Calculated properties

- wurtzite AlN [P63mc], Hf on Al's site next to Y on Al's site, charge 0, spin 1/2, about C1 symmetry, nucleus: Al with 4 N at 1.85 to 1.92 Å, 3.07 Å from the atom with the most spin: DFT-HSE06 (remark: the isotropic part lacks core polarization) principal ²⁷Al hyperfine value (smallest in size) -1.57 MHz, principal ²⁷Al hyperfine value (middle in size) -1.64 MHz, principal ²⁷Al hyperfine value (largest in size) 15.0 MHz
- sapphire (aluminum oxide), Ga–Ge defect pair (Ga_Al–Ge_Al), charge 0, spin 1/2, about C3 symmetry, nucleus: Al with 6 O at 1.84 to 1.98 Å, 3.59 Å from the atom with the most spin, mean of 3 alike: DFT-HSE06 (remark: this charge is never the stable one; the isotropic part lacks core polarization) principal ²⁷Al hyperfine value (smallest in size) 5.82 MHz, principal ²⁷Al hyperfine value (middle in size) 6.23 MHz, principal ²⁷Al hyperfine value (largest in size) 7.88 MHz
- diamond-cubic germanium, Al–N defect pair (Al_Ge–N_Ge), at the measured lattice, charge -1, spin 1/2, about Cs symmetry, nucleus: Al with 1 N at 1.90 Å and 3 Ge at 2.49 to 2.54 Å, part of the defect, 3.61 Å from the atom with the most spin: DFT-HSE06 (remark: this charge is never the stable one; the isotropic part lacks core polarization) principal ²⁷Al hyperfine value (smallest in size) -5.11 MHz, principal ²⁷Al hyperfine value (middle in size) -7.01 MHz, principal ²⁷Al hyperfine value (largest in size) -7.51 MHz
- ordered Hf0.5Zr0.5O2 [Pc], Al–C defect pair (Al_Hf–C_O), polar orthorhombic phase, Hf and Zr in alternate (001) planes, charge 0, spin 1/2, on the O site with 2 Hf and 1 Zr at a mean 2.11 Å, about C1 symmetry, nucleus: Al with 3 O at 1.77 to 1.85 Å and 1 C at 1.93 Å, part of the defect, 1.93 Å from the atom with the most spin: DFT-HSE06 (remark: the isotropic part lacks core polarization) principal ²⁷Al hyperfine value (smallest in size) -44.9 MHz, principal ²⁷Al hyperfine value (middle in size) -49.5 MHz, principal ²⁷Al hyperfine value (largest in size) -51.4 MHz
- hexagonal boron nitride, Al–vacancy defect pair (Al_B–V_N), at the measured lattice, charge 0, spin 1/2, about C2 symmetry, nucleus: Al with 2 N at 1.79 Å, part of the defect, 2.19 Å from the atom with the most spin: DFT-HSE06 (remark: the isotropic part lacks core polarization) principal ²⁷Al hyperfine value (smallest in size) -70.4 MHz, principal ²⁷Al hyperfine value (middle in size) -124 MHz, principal ²⁷Al hyperfine value (largest in size) -128 MHz